Calculated properties

TiCrN [P4/nmm]; PBEsol; elastic tensor component C33 515.0 GPa; elastic tensor component C44 134.7 GPa; VRH Poisson's ratio 0.252; polycrystalline P-wave velocity 8.944 km/s; polycrystalline shear wave velocity 5.150 km/s; θD from elastic constants 787.5 K
LaFeGa₅ [P4/mmm]; HSE06 (remark: not the ground state; doubtful); elastic tensor component C33 158.0 GPa; elastic tensor component C44 58.50 GPa; VRH Poisson's ratio 0.230; polycrystalline P-wave velocity 4.848 km/s; polycrystalline shear wave velocity 2.871 km/s; θD from elastic constants 357.6 K